First-principles data

4H-carborundum, O_C–P_Si center, most stable geometry for each charge state by HSE06 (remark: not checked against measurements) → thermodynamic transition level ε(+2/+1) relative to the valence band maximum at a hydrostatic volumetric strain of -1.5% 0.920 eV, thermodynamic transition level ε(+2/+1) relative to the valence band maximum at a hydrostatic volumetric strain of +1.5% 0.884 eV, ε(+2/+1) − E_VBM at -2% biaxial (001) strain 0.854 eV, ε(+2/+1) − E_VBM at +2% biaxial (001) strain 0.760 eV, (+2/+1) charge transition level above the VBM at -1% strain under uniaxial stress along [100], most favorable defect orientation 0.823 eV, (+2/+1) charge transition level above the VBM at +1% strain under uniaxial stress along [100], most favorable defect orientation 0.844 eV
In-Ga-Zn oxide (amorphous, 1:3:2 metal atomic ratio), Ga atom (with a share of the trapped electrons; neighbours O at 1.98, 1.99 and 2.02 Å; nearest metal Zn at 2.50 Å; 1.62 Å from the defect) at an O vacancy holding one H (charge -1; as H on metal; the missing O was bonded to 1 In, 1 Ga and 2 Zn; nearest metals Zn at 1.4 Å, Ga at 1.6 Å, Zn at 2.3 Å, In at 2.4 Å and Ga at 3.4 Å) by LAK ΔSCF on r2SCAN geometries (remark: not checked against measurements; a learned potential made the glass; it may ionize in a larger cell; metals trap two of the electrons, and in HSE06 such forms are almost never as stable as charge +1; without the cell's charged background, about 0.2 eV higher per unit of positive charge) → ΔBE(Ga 2p) relative to the Ga mean in the defect-free film -0.53 eV
chlorinated monoclinic HfO2(-111) bearing 2.3 terminal Cl nm⁻² and 6.9 bridging Cl nm⁻², etch step *HfCl2 + *O + HF(g) + HF(g) → *HfCl2-F + *O-H + HF(g) (HF splitting its H-F bond over HfCl2 and O, with a second HF as the proton's relay), at a site where one Hf atom starts bonded to O at 1.98, O at 2.03, O at 2.06, O at 2.17, O at 2.31, Cl at 2.42, Cl at 2.73 Å, 1.31 nm² cell by rev-vdW-DF2//r2SCAN+rVV10 (remark: not checked against measurements; a higher saddle may lie on the way; includes the strain of a crowded layer) → intrinsic activation energy (relative to the adsorbed reactant) 1.38 eV, transition-state energy relative to the separated reactants 0.70 eV, reverse activation energy from the adsorbed products 0.58 eV
SiFI3 adsorbed on Si-terminated NiSi2(111) by r2SCAN+rVV10//rev-vdW-DF2 (remark: the same calculation in rev-vdW-DF2 missed its lab check on binding energies) → harmonic-oscillator adsorption free energy at 10 Pa, 200 °C 0.68 eV, harmonic-oscillator adsorption free energy at 10 Pa, 300 °C 0.95 eV, harmonic-oscillator adsorption free energy at 10 Pa, 400 °C 1.22 eV
transition state in the aqueous cleavage of the Si-C bond of SiF3-CH3 (a cluster model of a low-k organosilicate) by water, no further explicit waters, etchant at 1 mol/L, direct path with no adduct; at this point: Si-O forms, Si-C breaks and H transfer by B3LYP-D4/C-PCM → Si–C distance to the leaving group 2.076 Å, unsigned wavenumber of the imaginary mode 1530 cm^-1, silicon–oxygen separation along the forming bond 1.722 Å, angle between the forming bond and the leaving-group bond 80 degrees
magnesia, Li_Mg–Va_O center, most stable geometry for each charge state by HSE06 (remark: not checked against measurements) → ε(+/0) − Ev 3.24 eV, pressure coefficient of the (+1/0) transition level relative to the valence band maximum -11 meV/GPa, pressure coefficient of the (+1/0) transition level relative to the conduction band, as depth below the CBM 76 meV/GPa
beta-nickel monoaluminide, Zr_Al by r2SCAN (remark: not checked against measurements) → relaxation volume 10.5 Å³, slope of the defect formation energy versus biaxial strain in the (001) plane (tensile positive) -83 meV/%, strain coefficient of the formation energy for uniaxial stress along [100], tension positive -25 meV/%
gas-phase reaction Ga(OH) → Ga + OH by ωB97M-V//PBE0-D3(BJ) (remark: not checked against measurements) → bond-breaking enthalpy at 298 K 453.2 kJ mol⁻¹, ΔG (298 K, 1 bar) 422 kJ mol⁻¹, ΔG (500 K, 1 bar) 400 kJ mol⁻¹, ΔG (700 K, 1 bar) 378 kJ mol⁻¹
an O vacancy in amorphous In-Zn oxide (In:Zn = 1:1), 162-atom sample no. 2, Fermi level at the conduction band minimum, against ½O2 by HISS (remark: a learned potential made the glass; not checked against measurements; the highest saddle's energy is only estimated) → sum of the lowest formation energy and the long-range migration barrier, charge +2 3.80 eV
(110)-oriented rock-salt MgO/BeO superlattice, 5:1 cation layers per repeat, no external stress by r2SCAN+rVV10 (remark: not checked against measurements) → total energy referenced to 0.833 NaCl-type MgO plus 0.167 wurtzite-type BeO 171.3 meV per formula unit
cuprite dicopper oxide, Va_O–H_i center, charge +1, D2d but nearly Td symmetry, local vibrational mode: the 2nd highest of 2 by r2SCAN (remark: the H fills the vacancy) → proportion of the vibrational mode's kinetic energy localised on the hydrogen of the defect 0.99, angle between ⟨100⟩ and the displacement of the defect H atom 9 degrees
dissociative attachment process e + ScFCl2 → Cl⁻ + ScFCl in the gas phase by PBE0-D3(BJ)//ωB97X-D3(BJ) (remark: not checked against measurements) → thermodynamic energy threshold E_thr at 0 K 1.64 eV
Cu_i in amorphous Ta3N5, +2 charge state, average over supercells by HSE06 on r2SCAN geometries (remark: not checked against measurements; a learned potential made the glass; charge or spin leaves the guest in some cells) → overall barrier to travel 10 Å from the most stable position 2.15 eV
a-InGaZnO4 with 6.9 OH/nm², reaction O-WF5* + H2O → O-WF4(OH)* + HF (co-reactant's ligand exchange; following O-H* + WF6 → O-WF5* + HF; the grafted W is bonded to one O and one OH of the surface), 1.16 nm² slab cell by ωB97M-V//r2SCAN+rVV10 (remark: r2SCAN+rVV10 missed its lab check on barriers; one patch of a glass that a learned potential made) → activation barrier from the adsorbed state 1.20 eV, transition-state energy relative to the separated reactants 0.27 eV, reverse activation energy from the adsorbed products 0.74 eV
CoCl2(10-14), reaction Co* + 2 Cl* + 2 CH4(g) → Co vacancy + Co(CH3)2(g) + 2 HCl(g) at a top Co atom (originally bonded to 5 Cl), 1.49 nm² cell by rev-vdW-DF2//r2SCAN+rVV10 (remark: r2SCAN+rVV10 missed its lab check on which materials etch) → overall ΔE per removed atom 5.97 eV
Si36N22C28H54 model of a-SiCN:H at 39 at% H, reaction Si-CH3 + NH3 → Si-NH2 + CH4 of one molecule with one Si-CH3 bond, one bond chosen as representative, 1.87 Å long, coordination 2 N + 2 C at the attacked Si and 3 H + 1 Si at the leaving C, angles to the bond at that C 110°, 111°, 113° by r2SCAN+rVV10 (remark: this method missed its lab check on reaction energies; the glass is a bond-switching model) → ΔG_rxn (25 °C, gas-phase byproduct, each gas at 1 bar) -0.71 eV, ΔG_rxn (400 °C, gas-phase byproduct, each gas at 1 bar) -0.65 eV, ΔG_rxn (900 °C, gas-phase byproduct, each gas at 1 bar) -0.56 eV
TiN(111), with a full layer of NH in the places of the next N, Mo atom (in ClMoO2; bonded to 2 O and Cl, and to N of the surface) of the adsorbed product of the step N-H* + MoO2Cl2 → N-MoO2Cl* + HCl, coverage 1.08 per nm² by r2SCAN on r2SCAN+rVV10 geometries (remark: an idealized termination; the product may have lower forms) → initial-state Bader charge of Mo (no core hole) 2.42 e, QTAIM charge of Mo in the presence of the core hole, including the hole's charge 1.98 e, adsorbate Bader electron gain in the core-hole state (overstates charge transfer) 1.18
carbon (#227), Na_i, defects of charge +1 at 1 × 10²⁰ cm⁻³, no scattering by free electrons or holes by r2SCAN + T-matrix and Boltzmann transport (remark: this method missed its lab check on dopants that give free carriers) → lattice thermal conductivity at 300 K with defect scattering from force-constant changes only (defect mass neglected) 695 W m-1 K-1
bare Ru(0001), inhibitor layer of acetone (bound by acetone → C3H5O* + ½ H2), 1.57 nm² cell by optB88-vdW//r2SCAN+rVV10 (remark: r2SCAN+rVV10 missed its lab check on layers' densities and losses) → coverage-dependent reaction energy per added molecule (4.4 to 5.1 molecules per nm²) -0.14 eV
a-Ta2O5 (4.7 OH/nm²), methoxo(methyl)bis(methylcyclopentadienyl)hafnium adsorbed, lateral cell area 1.27 nm², under 10 Pa of gas by transition-state theory on ωB97M-V//r2SCAN+rVV10 (remark: not checked against measurements; one patch of a glass that a learned potential made; the adsorbed molecule has a nearly broken bond; the slab has a lower form) → log₁₀ of the equilibrium fractional surface coverage of the undissociated molecule at 250 °C, reactions excluded 0.0
amorphous Ga2O3, O atom (bonded to 3 Ga; 2.64 Å from the defect) at interstitial H (charge -1; as H on metal; nearest metals Ga at 1.6 Å, Ga at 2.3 Å, Ga at 2.6 Å, Ga at 2.7 Å and Ga at 3.1 Å) by r2SCAN (remark: not checked against measurements; a learned potential made the glass; usually not the lowest form at this charge; includes a lasting rearrangement of the glass; without the cell's charged background, about 0.2 eV higher per unit of positive charge; with the core hole its sign may differ) → initial-state O 1s core-level binding energy shift relative to the O average in the defect-free film 0.32 eV, initial-state O 1s core-level binding energy shift relative to the same atom in the defect-free structure 0.11 eV
AlMe2(OiPr) adsorbed on bare RuAl(110), coverage 1.00 per nm², reacted: split into AlC4H10O (on Al and Ru) and CH3 (on Ru), 1 Al-C bond opened by r2SCAN+rVV10 (remark: this method missed its lab check; counts from the monomer, though the vapour can be largely dimers; other products may be lower) → reactive adsorption energy from the gas (negative if exothermic) -3.01 eV
gas-phase PH(SiH3) fragmentation yielding PH and SiH3 by CCSD(T)//ωB97X-D3(BJ) (remark: not checked against measurements) → D_0 2.77 eV
titanium trialuminide (#139), cleavage on the (001) plane, D022 structure, cut between atomic planes 2.14 Å apart, with Al outermost on one side and Ti and Al on the other by r2SCAN (remark: r2SCAN probably overstates the clean faces' magnetism) → unrelaxed E_sep (opening δ = 0.15 Å) 0.088 J/m2, unrelaxed E_sep (opening δ = 0.3 Å) 0.313 J/m2, unrelaxed E_sep (opening δ = 0.45 Å) 0.620 J/m2, unrelaxed E_sep (opening δ = 0.6 Å) 0.962 J/m2, unrelaxed E_sep (opening δ = 0.68 Å) 1.156 J/m2, unrelaxed E_sep (opening δ = 0.8 Å) 1.445 J/m2
slab model of the tetragonal Hf0.5Zr0.5O2 (112) surface (P42/nmc, free-standing, 8 cation layers), 3.6 x 3.6 x 5.2 Å reference cell for hkl, interleaved Hf and Zr planes, top and bottom surfaces each with 4 H2O adsorbed per 37 Å² cell by LDA on r2SCAN+rVV10 geometries (remark: the same calculation in r2SCAN+rVV10 missed its lab check; it may have no barrier to the lower form; only metastable) → E_surf (mean of both faces, relative to the crystal and free H2O at 0 K) -1.11 J/m2
a-Al2O3 (7.2 OH/nm²), reaction O-H* + Mo(PhEt)2 → O-Mo(PhEt)(PhEt·H)* (Mo(PhEt)2 = bis(ethylbenzene)molybdenum) at a full inhibitor layer of (dimethylamino)trimethylsilane (bound by SiMe3(NMe2) + H* → SiC3H9* + C2H7N; 2.7 per nm²), lateral cell area: 1.11 nm² by r2SCAN+rVV10 (remark: a spectator ligand has slipped on or left its metal; one patch of a glass that a learned potential made; the slab has a lower form) → length of the reacting H–C bond in the transition-state structure 1.42 Å, length of the reacting Mo–O bond in the transition-state structure 2.19 Å, length of the reacting O–H bond in the transition-state structure 1.54 Å, length of the reacting Mo–C bond in the transition-state structure 2.15 Å
CH3CO dissociation to CH3C + O on Rh(111) with 6.0 preadsorbed CH3C per nm², simulation cell of 1.01 nm² in the surface plane by harmonic transition-state theory on r2SCAN+rVV10//rev-vdW-DF2 (remark: the same calculation in rev-vdW-DF2 missed its lab check on clean surfaces' barriers; the slab's lower magnetic state isn't used) → log10 of the rate constant of the forward reaction in s⁻¹ at 200 °C -5.7, log10 of the rate constant of the forward reaction in s⁻¹ at 300 °C -2.5, log10 of the rate constant of the forward reaction in s⁻¹ at 400 °C -0.3, log10 of the site-normalized backward rate constant in s⁻¹ at unit coverages, 300 °C -2.5
Si0.75Ge0.25(001)-(2×1) with H background coverage around the reaction site, fully strained to Si (−1.0%), reaction Si2H6(g) → SiH3* + SiH3* (dissociative adsorption) at the two atoms of one dimer (bare Ge and bare Ge), 2.36 nm² slab cell by transition-state theory on HSE06-D3(BJ)//r2SCAN+rVV10 with a ωB97M-V cluster correction (remark: r2SCAN+rVV10 missed its lab check on barriers; one random arrangement of the alloy) → log₁₀ of the first-order rate constant for reaction from the adsorbed state, in s⁻¹, at 800 °C 10.0, log₁₀ of the first-order rate constant for reaction from the adsorbed state, in s⁻¹, at 1000 °C 10.2
BuSH adsorbed on bare β-Mo2N(001), molecular adsorption, coverage 0.69 nm⁻² by r2SCAN+rVV10 (remark: the surface is metastable, as it has a lower form; at best metastable, as a reacted form is lower in r2SCAN+rVV10) → net Bader charge of the adsorbate -0.08 e, ΔΦ_ads -0.61 eV
epsilon-tantalum mononitride (#189) by r2SCAN+rVV10//rev-vdW-DF2 (remark: not checked against measurements) → free energy of formation at 200 °C from solid tantalum and N2 gas at 1 bar, with harmonic phonons -1.171 eV atom⁻¹, free energy of formation at 300 °C from solid tantalum and N2 gas at 1 bar, with harmonic phonons -1.119 eV atom⁻¹, free energy of formation at 400 °C from solid tantalum and N2 gas at 1 bar, with harmonic phonons -1.068 eV atom⁻¹
MoSi2(110) surface step (CH3)3CNH(a) → (CH3)3CN(a) + H(a) (tetragonal phase, Mo/Si-terminated) by harmonic transition-state theory on rev-vdW-DF2 (remark: this method missed its lab check on barriers) → log10 of the rate constant of the forward reaction in s⁻¹ at 200 °C 8.0, log10 of the rate constant of the forward reaction in s⁻¹ at 300 °C 8.9, log10 of the rate constant of the forward reaction in s⁻¹ at 400 °C 9.6, log10 of the site-normalized backward rate constant in s⁻¹ at unit coverages, 300 °C 0.9
amorphous In-Ga-Zn oxide (In:Ga:Zn = 5:1:3), In atom (bonded to 5 O; 3.59 Å from the defect) at an O vacancy holding two H (charge +2; as one H on metal and a hydroxyl; the missing O was bonded to 3 In and 1 Zn; nearest metals In at 2.1 Å, In at 2.1 Å, In at 2.6 Å, Zn at 2.7 Å and In at 3.6 Å) by LAK on r2SCAN geometries (remark: such values missed their lab check, which had only other elements; a learned potential made the glass; includes a lasting rearrangement of the glass) → C_Q (e²qQ/h) of ¹¹⁵In -164 MHz